First-principles data

With r2SCAN ΔSCF on r2SCAN+rVV10 geometries, we obtain for a surface N atom (bonded to 2 H, and to Si of the adsorbate; donating an H bond to N; 2.8 Å above the adsorbate-free surface's top heavy atom) beside reacted Si2Cl6 (split into Cl5H2NSi2 (with NH2 from the slab, with no bond to the surface) and Cl (on Al)) on AlN(0001) with 75% NH₂ and 25% NH₃ on the top-layer Al sites (at a coverage of 1.00/nm²) (remark: its lab check passed, but had no case like this; the slab has an unscreened polarization field; other products may be lower) a final-state relaxation term in BE(N 1s) − BE(substrate N 1s) of 1.11 eV.